Within r²SCAN+rVV10, a gain peak (mostly the O-H stretch of hydrogen-bonded OH bonded to Si; the higher in wavenumber of 2 such) in the infrared difference spectrum (after less before, reacting groups only, field normal to the surface, 20 cm-1 line width) of the step Al-O-H* + Hf(NMe2)4 → Al-O-Hf(NMe2)3* + HNMe2 (earlier: AlMe3 monomer binds at O-H and loses Me as CH4, then H2O replaces the grafted group's Me with OH, releasing CH4 (twice)) on α-cristobalite SiO2(101) surface with 4.9 single silanol groups per nm² (1.6 nm² supercell) (remark: not checked against measurements; the product may have lower forms) is found to have an IR intensity gained per cell (single-line equivalent at equal height) of 200 km/mol.
A gain peak (mostly the scissor of NH2 bonded to Si) in the infrared difference spectrum (after less before, reacting groups only, field normal to the surface, 20 cm-1 line width) of the step N-H* + HfCl4 → N-HfCl3* + HCl on β-Si3N4(0001) with 6.0 NH2 and 6.0 NH per nm² (1.5 nm² cell) was studied in r²SCAN+rVV10 (remark: not checked against measurements; the product may have lower forms), where its IR intensity gained per cell (single-line equivalent at equal height) equals 37 km/mol.
Within r²SCAN+rVV10, a gain peak (mostly the C-H stretch of CH bonded to two C) in the infrared difference spectrum (after less before, reacting groups only, field normal to the surface, 20 cm-1 line width) of the step Si-H* + CoCp2 → Si-C5H5* + CoH(C5H5) on Si(100)-(2×1), with one H on each dimer atom (1.2 nm² cell) (remark: not checked against measurements; the product may have lower forms) is found to have an IR intensity gained per cell (single-line equivalent at equal height) of 1.5 km/mol.